a dangling bond of N3≡Ga• type near the SiO$_2$ interface with both polar faces of GaN (0.7 Å into the GaN from interface 1, the Ga face, (0001), of GaN against SiO2, total charge 0, reaction: Ga-H + HF → Ga-F + H2) was studied in HISS (remark: one path at one site in one model; the H2 is bound to the site; an end point may not be fully relaxed; the path dips below its end; not checked against measurements), where its relative energy of the final state (zero = neutral passivated site alone + HF gas) equals -0.75 eV.
A C atom (bonded to H and 2 C) of intact adsorbed hexafluoroacetylacetone (enol) on pristine am-InGaZnO$_4$ surface (coverage 0.86 × 10¹⁴ cm⁻²) was studied in HSE06 ΔSCF on r2SCAN+rVV10 geometries (remark: its lab check passed, but had no case like this; one small patch, and a learned potential made the glass; at best metastable, as a reacted form is lower; a bond of the surface opens), where its C 1s XPS peak position on a binding-energy scale zeroed at the adsorbate-free surface's vacuum level and calibrated with one measured line equals 290.64 eV.
Slip by 1/2[1$\bar{1}$0] on the (111) plane in SiC in F$\bar{4}$3m, no. 216 (glide set) was studied in PBEsol on r2SCAN geometries (remark: not checked against measurements), where its unstable stacking energy, atoms relaxed only perpendicular to the fault plane equals 8792 mJ/m².
Within LDA, perovskite CaTiO3 ((001) film at 0% biaxial strain, space group Pnma, pseudocubic axes a ≤ b) (remark: the same calculation in PBEsol on the r2SCAN+rVV10 structure missed its lab check) is found to have a high-frequency dielectric constant along a of 6.30, an ion-clamped dielectric constant along b of 6.30 and a c-axis electronic dielectric constant of 6.30.
The point defect C$_{\mathrm{i}}$ in cubic diamond (C) (charge -1, spin 1/2, about C2v symmetry, nucleus: C with 4 C at 1.50 to 1.55 Å, 3.53 Å from the atom with the most spin, mean of 4 alike) was studied in PBEsol on HSE06 geometries, where its A$_{iso}$(¹³C) equals 11.5 MHz, its dipolar ¹³C hyperfine coupling constant T (A∥ = a$_{iso}$ + 2T) equals 1.08 MHz and its net spin within the atom's Voronoi cell equals 0.008 electrons.
the gas-phase reaction Ti(MeCp)Cl3 → Ti(MeCp)Cl2 + Cl was studied in ωB97M(2)//PBE0-D3(BJ), where its bond-breaking enthalpy at 298 K equals 363.6 kJ mol⁻¹.
LaPd in Cmcm, no. 63 (single-crystalline, (101) top surface, I ∥ [10$\bar{1}$], specularity parameter p = 0 at all surfaces) was studied in r2SCAN + a Boltzmann size-effect model (remark: not checked against measurements; its bulk resistivity comes from a calculation that missed its lab check), where its resistivity of a 5 nm wide square wire at 295 K equals 41.9 μΩ-cm, its resistivity of a 10 nm wide square wire at 295 K equals 30.5 μΩ-cm and its resistivity of a 20 nm wide square wire at 295 K equals 24.9 μΩ-cm.
Within r2SCAN+rVV10, a free-standing (101) film of 4 cation layers cut from polar orthorhombic (Pca21) Hf0.5Zr0.5O2 (polar axis c, Hf and Zr in alternate planes, with 1 × (F⁻ added on the positive face and O replaced by F on the negative face) per 37 Å² cell) (remark: not checked against measurements) is found to have a polar displacement in the middle of the film as a fraction of the bulk value, along the bulk displacement direction of 113 %, an in-plane polar displacement of cations relative to anions at the film centre (magnitude) of 0.238 Å and a polar shift of the cation sublattice against the anion sublattice at the slab center, toward the positive face of 0.229 Å.
Within rev-vdW-DF2, the reaction MoHCl4* → MoCl4* + H* on Mo(110) (remark: this method puts whole depositions too far uphill) is found to have a reaction energy for separately adsorbed reactants and products of -1.11 eV.
Within rev-vdW-DF2, Me-amd adsorbed on Ru(0001) precovered with 9.8 O per nm² (1.02 nm² cell, Me-amd: N,N'-dimethylacetamidinate) is found to have a sum of net atomic Bader charges over the adsorbate of -0.10 e, a ΔΦ$_{ads}$ of -1.75 eV and a highest-frequency harmonic mode of the adsorbate of 3061 cm⁻¹.
A C atom (in C8H10O2Ru; bonded to O and Ru, and to 3 W of the surface; C-O 1.31 Å, C-Ru 2.03 Å, C-surface W 2.19 to 2.33 Å) of reacted tricarbonyl(2,3-dimethylbutadiene)ruthenium (split into C8H10O2Ru (on W) and CO (on W)) on bare (110)-oriented tungsten surface (coverage 0.88 × 10¹⁴ cm⁻²) was studied in RPBE ΔSCF on r2SCAN+rVV10 geometries (remark: not checked against measurements; other products may be lower), where its shift in carbon 1s binding energy, after adding the work function of the surface without adsorbates, from that of carbon bonded to oxygen and ruthenium in Ru(dmbd)(CO)$_3$ vapor equals -3.13 eV.
Within TASK, H interstitial near the Si(001) interface with HfO$_2$ (7.9 Å into the Si from interface 2, the lower (001) face of Si against HfO2, bonded to 2 Si at charge +1, bonded to 1 Si at charge -1) (remark: one site in one model; a metastable level in HSE06; the same calculation in HSE06 missed its lab check) is found to have an ε(0/-1) − E$_{VBM}$, Si of 0.63 eV.
Within PBE0-D3(BJ)/SMD//B3LYP-D4, aqueous Si–N bond cleavage by HF$_2$⁻ at a Si(NH$_2$)-NH corner site of the Si$_4$(NH)$_6$ cage model of silicon nitride (other corners H-terminated) (explicit solvation by 3 further H2O, 1 mol dm⁻³ etchant, by an associative mechanism) (remark: this method missed its lab check; the change with temperature is unreliable; ωB97M-V's Si-N barriers are far below those from measured etch rates) is found to have a log10 of the per-bond transition state theory rate in s⁻¹ at 80 °C in 1 M etchant of 4.9.
an O vacancy near the interface of amorphous Al2O3 on amorphous In3GaZn2O8 (2.8 Å into the amorphous In3GaZn2O8 from interface 2, at a site bonded to 1 Ga + 1 In + 1 Zn) was studied in r2SCAN (remark: one site in one model; includes a wider rearrangement of the stack; not converged with the cell's size; a lower structure may be missing; the same calculation in HSE06 missed its lab check), where its U_eff (q = +1) equals -0.89 eV.
Within r2SCAN+rVV10, Si(nPr)(OMe)3 adsorbed on amorphous SiO2 with 4.1 OH per nm² (molecularly adsorbed at 0.69 per nm²) (remark: this method missed its lab check; one small patch, and a learned potential made the glass; the surface is metastable, as it has a lower form) is found to have a ΔE$_{ads}$ (negative means binding) of -1.42 eV.
Within r2SCAN, Gd,Ga-codoped polar orthorhombic (Pca2_1) ZrO$_2$ with Gd on 6.25% and Ga on 6.25% of the cation sites and compensating vacancies on 3.12% of the O sites (0 GPa, Zr$_{28}$Gd$_2$Ga$_2$O$_{62}$ quasirandom supercell, single configuration, single domain, 1-axis on the long axis, 3-axis on the polarization vector as defined from cubic fluorite) (remark: not checked against measurements) is found to have an elastic stiffness constant C$_{11}$ of 271 GPa, an elastic stiffness constant C$_{22}$ of 309 GPa, an elastic stiffness constant C$_{33}$ of 365 GPa, an elastic stiffness constant C$_{23}$ of 126 GPa, an elastic stiffness constant C$_{13}$ of 87 GPa and an elastic stiffness constant C$_{12}$ of 124 GPa.
A C atom (bonded to H, 2 C and Ni; one of 2 alike) of intact adsorbed NiCp2 on clean RuAl(110) slab (coverage 1.00 × 10¹⁴ cm⁻²) was studied in PBEsol ΔSCF on r2SCAN+rVV10 geometries (remark: its lab check passed, but had no case like this; partly dissociated, with a bond stretched by over 18%), where its E$_B$(C 1s) (E$_F$ = 0, calibrated to one experimental line) equals 284.04 eV.
Within HSE06 on r2SCAN geometries, cobalt interstitial in hydrogenated SiCN glass, 39 at.% hydrogen (q = +3 e, Fermi level in mid-gap, arithmetic mean over the global-minimum sites of the cells) (remark: not checked against measurements; the glass is a bond-switching model; charge or spin leaves the guest in some cells; an electronic state is unsure; the glass settled further in some cells) is found to have an incorporation energy relative to an isolated Co atom of 3.18 eV.
Tricarbonyl(trimethylenemethane)ruthenium adsorbed on amorphous Si$_2$N$_2$O (1.7 NH$_2$/nm², 3.4 OH/nm², 3.4 NH/nm²) (slab cell with a surface area of 1.18 nm²) was studied in transition-state theory on optB88-vdW//r2SCAN+rVV10 (remark: not checked against measurements; one patch of a glass that a learned potential made; the slab has a lower form), where its Arrhenius E$_{des}$ for intact molecular desorption at 250 °C equals 0.75 eV, its log10 of the first-order rate constant for molecular desorption in s⁻¹ at 150 °C equals 8.2, its log10 of the first-order rate constant for molecular desorption in s⁻¹ at 250 °C equals 10.0, its log10 of the first-order rate constant for molecular desorption in s⁻¹ at 350 °C equals 11.1 and its log10 of the first-order rate constant for molecular desorption in s⁻¹ at 450 °C equals 11.9.
An O atom (bonded to 1 In and 3 Zn; 3.23 Å from the defect) at an O vacancy holding one H (charge -1; as H on metal; the missing O was bonded to 3 In and 1 Zn; nearest metals In at 1.7 Å, In at 2.3 Å, In at 2.5 Å, In at 2.5 Å and Zn at 3.5 Å) in amorphous In-Zn oxide (In:Zn = 1:1) was studied in HSE06 on r2SCAN geometries (remark: such values missed their lab check; a learned potential made the glass; it may ionize in a larger cell; metals trap two of the electrons, and in HSE06 such forms are almost never as stable as charge +1), where its oxygen-17 quadrupolar coupling C_Q equals 3.30 MHz.
Within ωB97M-V//ωB97X-D3(BJ), the gas-phase dissociative electron attachment e⁻ + CH2=C=CH2 → CH2C≡CH⁻ + H (parent molecule: allene) (remark: not checked against measurements) is found to have a thermochemical onset at 0 K of 2.95 eV.
Within r2SCAN+rVV10, a coherent, periodic multilayer of rock-salt-type MgO and BeO with layers parallel to (001) (bilayer period of 1 + 1 cation planes, mechanically free, symmetry P21) (remark: not checked against measurements; the rock-salt cell is probably only metastable) is found to have a Be-site ECoN of 3, a maximum Be displacement from the ideal position of 0.78 Å and a maximum O displacement from the ideal position of 0.27 Å.
Within optB86b-vdW, a parallel bilayer of WSi2N4 sliding from AbBcBbA BcCaCcB to AbBcBbA CaAbAaC stacking (site order: bottom to top, uppercase = anion) (remark: not checked against measurements; sensitive to the choice of valence shells) is found to have an E$_b$ of 27.27 meV Å⁻², a potential energy barrier for sliding one layer over the other of 11.82 meV per unit cell, a sliding barrier per area ΔE/A of 1.613 meV Å⁻² and an interlayer shear strength of 481 MPa.
Within DD-RSH-CAM, the point defect Mo$_{\mathrm{Ge}}$ in rutile GeO$_2$ in P4$_2$/mnm, no. 136 is found to have a distance between Mo and its nearest neighbor O in the +2 charge state of 1.86 Å, a Mo displacement from the ideal lattice site, charge state +2 of 0.00 Å, a distance between Mo and its nearest neighbor O in the +1 charge state of 1.92 Å, a Mo displacement from the ideal lattice site, charge state +1 of 0.00 Å, a distance between Mo and its nearest neighbor O in the 0 charge state of 1.97 Å and a Mo displacement from the ideal lattice site, charge state 0 of 0.00 Å.